Computed values

When AlSc3 (I4/mmm, #139) is calculated with DFT (PBEsol), the resistivity from phonons at 300 K (in the basal plane) is 61.27 μΩ cm, the resistivity from phonons at 300 K (along c) is 39.21 μΩ cm, the electron-phonon coupling constant λ is 0.388 and the electrons' mean free path at 300 K is 3.209 nm.